First-principles data

[GGA-PBEsol] SrZrO3 (perovskite, 8 f.u.) with Zn-for-Zr substitution (×1) and O vacancy (×1), minimum-energy configuration among those sampled, fully optimized, P1 symmetry, a ≤ b ≤ c in pseudocubic notation (remark: the same calculation in r2SCAN+rVV10 missed its lab check; the cell is polar, so this may be a frozen ferroelectric's response): wavenumber of the soft transverse optical phonon polarised along a = 124 1/cm, soft phonon frequency for polarization along b = 207 1/cm, soft-mode frequency (E ∥ c) = 207 1/cm, soft-mode dielectric strength normalised to the sum over all polar phonons (E ∥ a) = 0.06, ratio of the soft-mode dielectric strength to the ionic permittivity along b = 0.23, fraction of the c-axis ionic permittivity due to the soft mode = 0.13
[PBEsol ΔSCF on r²SCAN+rVV10 geometries] adsorbate-free Cu(111), N atom (bonded to 2 H and Si, and to Cu of the surface) of intact adsorbed SiMe3(NH2), adsorbed at a surface density of 1.14 × 10¹⁴ per cm² (remark: its lab check passed, but had no case like this): N 1s core-level binding energy relative to EF (calibrated against one experimental peak) = 398.88 eV
[CCSD(T)//ωB97X-D3(BJ)] gas-phase dissociative ionization e⁻ + Mg(EtCp)(OH) → Mg(EtCp)⁺ + OH + 2 e⁻ (remark: not checked against measurements): thermodynamic threshold energy at 0 K = 11.14 eV
[HSE06 on r²SCAN geometries] amorphous In-Ga-Zn oxide (In:Ga:Zn = 10:1:1), O atom (bonded to 3 In and 1 Zn; 3.80 Å from the defect) at interstitial H (charge -1; as a hydroxyl; nearest metals In at 2.7 Å, In at 2.8 Å, Zn at 2.9 Å, In at 3.2 Å and In at 3.3 Å) (remark: such values missed their lab check; a learned potential made the glass; it may ionize in a larger cell; metals trap two of the electrons, and in HSE06 such forms are almost never as stable as charge +1; the sign means little, as η is near 1): ¹⁷O quadrupolar coupling constant C_Q = -1.79 MHz
[optB88-vdW//rev-vdW-DF2] CHCHCHCHCHCHO* + O* → CHCHCCHCHCHO* + OH* on Rh(100) (remark: the same calculation in rev-vdW-DF2 missed its lab check): ETS − EIS, with the reactants adsorbed separately as the initial state = 1.60 eV
[ωB97M-V/C-PCM//B3LYP-D4] Si–O bond cleavage in Si(OSiH3)3-OSiH3 (SiO2 cluster model) by HO2⁻ in aqueous solution with the anion's O–O bond left intact, 3 extra explicit H2O, [etchant] = 1 M, associative pathway (remark: this method missed its lab check): Gibbs free energy barrier at 25 °C (largest rise from the reactants or any preceding minimum) = 52.2 kJ mol⁻¹, log10 of the reaction rate per bond in 1/s from the Eyring equation at 25 °C with 1 M etchant = 3.6
[PBE0-D3(BJ) on r²SCAN+rVV10 geometries] amorphous organosilicate dielectric (SiCOH) containing one -CH3 group per silicon atom (simulated as Si22C22O33H66), reaction Si-CH3 + H2S → Si-SH + CH4 of one molecule with one Si-CH3 bond, single site chosen for a low-energy transition state: bond length 1.85 Å, Si under attack with 2 O and 2 C neighbors, departing C with 3 H and 1 Si neighbors and angles to the bond of 111°, 111° and 113° (remark: not checked against measurements; the glass is a bond-switching model): ΔE(free molecule + empty glass → pre-reaction complex) = -0.37 eV
[DFT-LDA] wurtzite Al0.75Sc0.25N with 8.33% Ti on the cation sublattice and 8.33% C on the anion sublattice, 0 GPa, one Al32Sc12Ti4C4N44 quasirandom supercell, lowest of the unconstrained ferroelectric switching paths found, 48 formula units (remark: not checked against measurements): polarization switching barrier = 62.1 meV per formula unit
[optB86b-vdW on r²SCAN geometries] Ni2Si (dinickel silicide) (space group Pnma), Be diffusing interstitially, lattice parameters b < a < c (remark: not checked against measurements): activation energy for migration in the [010] direction = 0.58 eV, barrier to migration parallel to the (100) plane = 0.84 eV, migration barrier in all three dimensions = 0.86 eV, transition-state solution energy of Be, highest saddle, vs. elemental bulk Be = 2.62 eV
[r2SCAN meta-GGA] amorphous In-Ga mixed oxide with a molar In-to-Ga ratio of 2:1, O atom (bonded to 3 In and 1 Ga; 2.56 Å from the defect) at an O vacancy (charge 0; the missing O was bonded to 2 In and 1 Ga; nearest metals Ga at 1.7 Å, In at 1.9 Å, In at 2.4 Å, In at 3.0 Å and Ga at 3.1 Å) (remark: not checked against measurements; a learned potential made the glass; with the core hole its sign may differ): initial-state chemical shift of the O 1s binding energy from its mean in the defect-free film = 0.38 eV, O 1s BE shift (initial state only, same atom, defective minus pristine) = 0.20 eV
[RPBE//r²SCAN+rVV10] HfF4(100), ligand transfer F* + GaCl3 → Cl* + GaFCl2, which hands Cl to a top Hf atom (originally bonded to 6 F), periodic surface cell, 1.52 nm² in area (remark: not checked against measurements): energy of adsorption before the reaction step (negative if bound) = 0.05 eV, energy of reaction between the separated reactants and the separated products = 0.69 eV, reaction energy from the separated reactants to the adsorbed products, before desorption = 0.50 eV, E_des(product) = 0.19 eV
[r²SCAN-D4/SMD//B3LYP-D4] Si-N cleavage reaction in the SiN_x wet etch by aqueous HCl (model cluster Si(NH2)2F-NHSiH3), 1 M pre-complexed etchant, +3 explicit H2O, associative route (remark: this method missed its lab check; the change with temperature is unreliable; probably overstates the barrier, as another protonated group would leave first; another of the molecules may react from a side branch more easily; ωB97M-V's Si-N barriers are far below those from measured etch rates): log10 of the per-bond transition state theory rate in s⁻¹ at 80 °C with 1 M preformed etchant complex = 1.7
[ωB97M-V//ωB97X-D3(BJ)] gas-phase dissociative ionization e⁻ + Co(CO)2(NO)(PMe3) → Co(CO)(NO)(PMe3)⁺ + CO + 2 e⁻ (remark: not checked against measurements; far from the other functionals; spin-contaminated): thermodynamic threshold energy at 0 K = 7.58 eV
[HSE06 hybrid DFT] monoclinic zirconium(IV) oxide, C dopant on an O site adjacent to a La dopant on a Zr site, charge 0, spin 1/2, on the O site with 4 Zr at a mean 2.21 Å, about C1 symmetry, nucleus: La with 6 O at 2.25 to 2.46 Å and 1 C at 2.57 Å, part of the defect, 2.57 Å from the atom with the most spin: integrated spin magnetization in the atom's Voronoi volume = 0.028 electrons, s-orbital spin population in the atom's PAW sphere = 0.001 electrons, atomic p spin population ρp (PAW sphere) = 0.006 electrons, d-orbital spin population in the atom's PAW sphere = 0.011 electrons, f-electron spin density integrated over the atomic PAW sphere = 0.004 electrons
[ωB97X-D3(BJ)] the transition state of the gas-phase protolysis Ta(CH3O)3F2 + CH3OH → Ta(CH3O)4F + HF, singlet path: H···F separation in the nascent bond = 0.98 Å, Mayer bond index for the forming H-F bond = 0.81
[r2SCAN meta-GGA] amorphous In-Zn mixed oxide with a molar In-to-Zn ratio of 1:5, Zn atom (bonded to 4 O at 1.95 to 2.03 Å), sample 6, generated by quenching, no defect introduced (remark: such values missed their lab check; a learned potential made the glass): C_Q (e²qQ/h) of ⁶⁷Zn = 13.7 MHz, η (EFG) = 0.66